{"formula": "the gas-phase dissociative electron attachment e⁻ + GeBr2I2 → GeBrI2⁻ + Br", "xc": "ωB97M-V//ωB97X-D3(BJ)", "remark": "not checked against measurements", "thermochemical onset at 0 K [eV]": -0.94}